CrAu4 (C2/m, no. 12) | PBEsol | atomic volume 16.4 Å3/atom